Simulation summary

SCAN predicts that CoPt (R-3m) (pressure: 9 GPa) has a density of states N(E) averaged over approximately EF ± 0.2 eV of 0.806 states/eV per atom, an average Fermi velocity of 4.669 10⁵ m/s, a spin polarisation near the Fermi level of -60.92 % and a largest local spin magnetic moment μ_spin of 2.008 μ_B. Measurements on CoPt (CuAuI type, P4/mmm) at ambient pressure find an ordered moment of 1.6 μB (for Co, ordered).
SCAN predicts that platinum ditelluride (PtTe2) (P63mc) has a density of states N(E) averaged over approximately EF ± 0.2 eV of 0.322 states/eV per atom.
r²SCAN+SOC predicts that FePt2Ni (P4/mmm) (applied [110]–[001] shear of +2.25%) has a density of states N(E) averaged over approximately EF ± 0.2 eV of 0.599 states/eV per atom, a largest local spin magnetic moment μ_spin of 3.432 μ_B and a magnitude of the largest atomic orbital magnetic moment of 0.084 μ_B.
PBEsol predicts that MnCu2B4 (Immm) has a density of states N(E) averaged over approximately EF ± 0.2 eV of 0.436 states/eV per atom, a spin polarisation near the Fermi level of -7.49 %, a largest local spin magnetic moment μ_spin of 1.847 μ_B, a magnetocrystalline anisotropy energy (MAE, easy axis positive) of 0.022 meV per atom, a MAE density (easy axis if positive) of 0.430 MJ/m³ and a M_orb for the most magnetic atomic species of -0.017 μ_B.
LDA predicts that V5CoSi2 (P-4m2) (+3.6% uniaxial strain along [110], other dimensions held) has a density of states N(E) averaged over approximately EF ± 0.2 eV of 0.803 states/eV per atom.
PBEsol gives Hf2Pt6C (Fm-3m) a density of states N(E) averaged over approximately EF ± 0.2 eV of 0.697 states/eV per atom.
HSE06 gives Nb4Al3Mo2 (P-3m1) a density of states N(E) averaged over approximately EF ± 0.2 eV of 0.585 states/eV per atom, an elastic constant C11 of 246.2 GPa, an elastic constant C12 of 174.0 GPa, an elastic constant C13 of 117.9 GPa, an elastic constant C33 of 333.2 GPa and an elastic constant C44 of 38.62 GPa.
PBEsol predicts that Fe2Co3Pd4 (C2/m) has a density of states N(E) averaged over approximately EF ± 0.2 eV of 0.926 states/eV per atom, a spin polarisation near the Fermi level of -70.56 % and a largest local spin magnetic moment μ_spin of 2.947 μ_B.
LDA predicts that ordered Ta0.2Nb0.8W (P4/mmm) has a density of states N(E) averaged over approximately EF ± 0.2 eV of 0.645 states/eV per atom.
GFN1-xTB (tight binding) gives 3R-niobium(IV) sulfide (+3% strain along the [11-20] axis, no transverse cell relaxation) (remark: doubtful: it relaxed to a cell whose proportions differ from the given one's by over 8%) a density of states N(E) averaged over approximately EF ± 0.2 eV of 1.479 states/eV per atom, an average Fermi velocity of 1.099 10⁵ m/s, an elastic strain energy of 5.133 meV per atom and a uniaxial tensile stress (negative in compression) of 2.874 GPa.
HSE06 gives Ti3Ru (Fm-3m) (remark: doubtful) a density of states N(E) averaged over approximately EF ± 0.2 eV of 0.519 states/eV per atom, a spin polarisation near the Fermi level of -3.77 % and a largest local spin magnetic moment μ_spin of 1.375 μ_B.
LDA gives TaTi3C2Si2 (Pmm2) (remark: doubtful: the average over energy may be far from the value at the Fermi level itself, and can even change the other way) a density of states N(E) averaged over approximately EF ± 0.2 eV of 0.555 states/eV per atom.
r2SCAN predicts that Co2RhNi2Al5 (P4mm) (remark: doubtful) has a density of states N(E) averaged over approximately EF ± 0.2 eV of 0.314 states/eV per atom, a spin polarisation near the Fermi level of 18.07 % and a largest local spin magnetic moment μ_spin of 0.852 μ_B.
LDA gives WSi (P213) (uniaxially strained by +4.5% along [111]) a density of states N(E) averaged over approximately EF ± 0.2 eV of 0.604 states/eV per atom, an elastic strain energy of 29.75 meV per atom and a uniaxial tensile stress (negative in compression) of 14.73 GPa.
SCAN predicts that A15 trichromium silicide ((001) biaxial strain, ε = +1%) has a density of states N(E) averaged over approximately EF ± 0.2 eV of 0.648 states/eV per atom, an elastic strain energy of 3.665 meV per atom and a mean in-plane stress σ∥ (positive = tensile) of 5.558 GPa.
r2SCAN gives Ag5Sn3 (C2/m) a density of states N(E) averaged over approximately EF ± 0.2 eV of 0.297 states/eV per atom.
r2SCAN gives TaPt7 (Fm-3m) a density of states N(E) averaged over approximately EF ± 0.2 eV of 0.870 states/eV per atom.
HSE06 gives Ag3In5 (Cm) (remark: doubtful) a density of states N(E) averaged over approximately EF ± 0.2 eV of 0.293 states/eV per atom.
PBEsol gives Mo5Al2 (R-3m) a density of states N(E) averaged over approximately EF ± 0.2 eV of 0.636 states/eV per atom.
HSE06 predicts that rock-salt mercury monoxide (Fm-3m) (pressure: 8 GPa) has a density of states N(E) averaged over approximately EF ± 0.2 eV of 0.245 states/eV per atom and an average Fermi velocity of 3.424 10⁵ m/s.
PBEsol gives Ag2AuSb4 (C2/m) (in the Ag2AuIn4 lattice) a density of states N(E) averaged over approximately EF ± 0.2 eV of 0.459 states/eV per atom.
LDA gives L21 MnIr2Ga a density of states N(E) averaged over approximately EF ± 0.2 eV of 0.646 states/eV per atom, an average Fermi velocity of 2.540 10⁵ m/s, a spin polarisation near the Fermi level of 95.30 % and a largest local spin magnetic moment μ_spin of 3.219 μ_B.
optB88-vdW gives TiNbMn4 (F-43m) a density of states N(E) averaged over approximately EF ± 0.2 eV of 1.421 states/eV per atom, a spin polarisation near the Fermi level of 10.45 % and a largest local spin magnetic moment μ_spin of 0.768 μ_B.
LDA+SOC gives 1T-VTe2 (P-3m1) (-3% biaxial strain in the (0001) plane) a density of states N(E) averaged over approximately EF ± 0.2 eV of 0.900 states/eV per atom, a largest local spin magnetic moment μ_spin of 0.342 μ_B and a magnitude of the largest atomic orbital magnetic moment of 0.001 μ_B.
r2SCAN predicts that VSnO2 (R-3m) has a density of states N(E) averaged over approximately EF ± 0.2 eV of 0.328 states/eV per atom, an average Fermi velocity of 4.587 10⁵ m/s, a spin polarisation near the Fermi level of 68.55 % and a largest local spin magnetic moment μ_spin of 1.829 μ_B.
r2SCAN predicts that NbTaAl (P63/mmc) has a density of states N(E) averaged over approximately EF ± 0.2 eV of 0.622 states/eV per atom, an arithmetic mean of the Voigt and Reuss shear moduli of 69.98 GPa, a Young's modulus (Voigt–Reuss–Hill average) of 185.4 GPa, an elastic constant C11 of 277.6 GPa, an elastic constant C12 of 158.2 GPa and an elastic constant C13 of 83.81 GPa.
OFR2 gives IrMgIn3 (Pm-3m) a density of states N(E) averaged over approximately EF ± 0.2 eV of 0.427 states/eV per atom.
r²SCAN+SOC gives Nb5Pb (Cmmm) a density of states N(E) averaged over approximately EF ± 0.2 eV of 0.787 states/eV per atom.
r2SCAN predicts that Sr2LiAgIn4Sn2 (Amm2) has a density of states N(E) averaged over approximately EF ± 0.2 eV of 0.175 states/eV per atom.
r2SCAN predicts that TiCu4Cd (F-43m) (in the ZrCu4Cd lattice) has a density of states N(E) averaged over approximately EF ± 0.2 eV of 0.367 states/eV per atom, an arithmetic mean of the Voigt and Reuss shear moduli of 55.58 GPa, a Young's modulus (Voigt–Reuss–Hill average) of 142.5 GPa, an elastic constant C11 of 171.4 GPa, an elastic constant C12 of 77.41 GPa and an elastic constant C44 of 62.16 GPa.
LDA gives Li3LuBi2 (P-3m1) a density of states N(E) averaged over approximately EF ± 0.2 eV of 0.100 states/eV per atom.
PBEsol gives CaMgNiGa2 (P4/mmm) a density of states N(E) averaged over approximately EF ± 0.2 eV of 0.505 states/eV per atom.